Simulation summary

lone HF molecule on a substrate-free, pristine SiO2 sheet with the hexagonal bilayer structure
functional: r²SCAN+rVV10
zero-point energy shift of the penetration transition state relative to the free-gas limit: 0.078 eV

ferroelectric orthorhombic HfO2, F diffusing interstitially, path: the lowest for long-range travel along one line, charge -1
functional: r2SCAN
remark: not checked against measurements
migration barrier at a hydrostatic volumetric strain of -1.5%: 0.828 eV
migration barrier at a hydrostatic volumetric strain of +1.5%: 0.820 eV
migration energy at -2% biaxial strain in the (001) plane: 0.719 eV
migration energy at +2% biaxial strain in the (001) plane: 0.952 eV
diffusion barrier under uniaxial [100] loading, strain -1%: 0.809 eV
diffusion barrier under uniaxial [100] loading, strain +1%: 0.847 eV

AlF* + H* → Al* + HF* on the Rh(111) surface
functional: rev-vdW-DF2
remark: this method puts whole depositions too far uphill
reaction energy E_rxn, non-interacting separate adsorbates: 2.34 eV

N vacancy near the SiO2/Si3N4 interface, a-Si3N4 side, 5.0 Å from interface 2, site with 3 Si nearest neighbors
functional: HSE06
remark: one site in one model; this method missed its lab check; includes rebonding
offset ΔQ of the potential energy minima in the configuration coordinate diagram, +1/-1: 7.8 amu^½ Å